## tetragonal Mo2CuAl (I4/mmm)
PBEsol+DMFT results
largest persistent d-electron local moment in the paramagnet: 0.081 μ_B
instantaneous d-shell moment (maximum over sites): 1.738 μ_B
QP mass enhancement: 1.108

## monoclinic TlMgScI2Br4 (C2)
MS2 results
remark: doubtful: it includes the strain energy of another functional's geometry
formation energy per atom: -1.5 eV per atom